Computed values

CrOs2Ir4 [P63/mmc] / r2SCAN / bulk elastic modulus: 331 GPa
Mo2O3 (molybdenum sesquioxide) [Ia-3, No. 206], (111) slab, on: cation / r2SCAN+U / cation-site CO adsorption energy: -1.06 eV
Cs4KTiWO3F9 [Pm, No. 6], (110) slab / r2SCAN / surface formation energy: 0.36 J m-2
BaLa11Sb4Te8 [P4/mmm, No. 123] / r2SCAN+rVV10 / calculated bandgap: 0.00 eV
Ra9Hg2Se9 [Cmcm, No. 63] / r2SCAN+rVV10 / formation energy from the elements: -2.01 eV/atom
Ba6Cu4Sc3InO10S4 [Amm2, No. 38], (111) slab / r2SCAN / surface formation energy: 0.82 J m-2
W8Sb3As3Se16 [P3, No. 143] / r2SCAN+D4 / atomic volume: 23.6 A^3/atom
HfZr3SnB2N2 [P63mc, No. 186] / PBEsol / magnetic moment: 0.00 Bohr magnetons per atom
BaMg2ZnGa2Ge2O10F2 [C2], carriers: electrons / HSE06 / smallest principal electron effective mass (HSE06): 0.40 mₑ / HSE06 conduction-band effective mass in the heavy-mass direction: 0.43 mₑ / assured HSE06 electron DOS effective mass: 0.41 mₑ / HSE06 Fermi surface complexity factor for electrons: 1 / assured Fermi surface complexity factor for electrons from HSE06: 1 / minimum same-k energy spacing from the lowest conduction band to the next near the conduction band minimum in HSE06: 1.46 eV
LaGaC6 [C2/m, No. 12], spin polarization neglected / r2SCAN+D4 / atomic volume: 12.5 A^3/atom
Tl2WO6 [P2/c] / r2SCAN / atomic volume: 13.1 A^3/atom
Mn40Fe15Be [P1] / r2SCAN / magnetic moment: 0.00 Bohr magnetons per atom
PrCrN3 [C2/c, No. 15] / MS2 / density: 5.11 g/cc
CdSnAs4 [Pnma] / r2SCAN+rVV10 / atomic volume: 27.4 A^3/atom
Mg6CdO7 [R-3m, No. 166], atoms: as cut / a search for surface states (r2SCAN) / calculated surface band gap: 2.82 eV
antiperovskite Sr3GeO [Pnma, No. 62] / HSE06 / calculated bandgap: 0.74 eV
Sr4La12Ni16Sn29Sb3 [Cmm2, No. 35], (001) slab, slab: large / r2SCAN / ΔE_H* (r2SCAN): -0.20 eV / E_ads of CO (r2SCAN): -0.47 eV / difference in adsorption energy (H minus CO) at the r2SCAN level: 0.27 eV
Ta2Ni3Pd3 [P4mm, No. 99] / r2SCAN / magnetic moment: 0.00 Bohr magnetons per atom
Ta6Ga2Ge9As [C2, No. 5] / r2SCAN / modulus of elasticity in shear: 117 GPa / elastic modulus: 283 GPa
MgV2O6 [P-31m] / r2SCAN / optical dielectric constant calculated with r2SCAN: 7.46
HfGa2Al [I4/mmm, No. 139] / r2SCAN / density: 8.57 g/cc / atomisation energy per atom: 4.28 eV/atom / electronic density of states at the Fermi level N(E_F): 0.261 per eV per atom
wurtzite ZnO [P63mc] / HSE06 / calculated E_g (direct): 2.51 eV / density: 5.66 g/cc / energy relative to the most stable decomposition products: -961 meV atom⁻¹ [lab value: band gap = 3.2 eV (bulk), density = 5.7 g/cm³ (wurtzite, 300 K)]
CsY3HfZr4N9 [P3m1, No. 156] / r2SCAN+rVV10 / calculated bandgap: 0.00 eV
BaNdAlO4 [P212121, No. 19] / r2SCAN / bulk elastic modulus: 120 GPa